Computed values

* trigonal SnPtS4 (space group P3m1): DFT-PBE hole eff. mass (directional harmonic avg.) 1.096 m0
* tetragonal K3TaNb2O9 (space group P4/mmm): TPSS (remark: doubtful: it includes the strain energy of another functional's geometry) formation enthalpy -2.5 eV atom⁻¹
* trigonal BaSr2MgSi2O8 (space group P-3m1): DFT (r2SCAN) formation enthalpy -3.3 eV atom⁻¹
* Zn2SeTe (space group R3m), -1% biaxial strain in the (0001) plane: DFT-PBE out-of-plane strain ε⊥ for the (0001) orientation 0.602 %
* CdZn3S2Se2 (space group P3m1): WC cell volume per atom 22 Å³/atom
* trigonal ordered Ga0.375Al0.625N (space group P3m1), P3m1 chemical order, 38% hetero-pairs: DFT (r2SCAN) (remark: doubtful: it includes the strain energy of another functional's geometry) formation enthalpy -1.3 eV atom⁻¹
* orthorhombic B2NAs (space group Amm2): PET-OMat-S+D3(BJ) (machine-learned potential) formation enthalpy 0.1 eV atom⁻¹
* hexagonal NaNbSe2 (space group P63/mmc), (0001) in-plane biaxial strain of +2.4%: DFT-PBEsol lowest zone-centre optic mode frequency (negative when imaginary) 39.25 cm⁻¹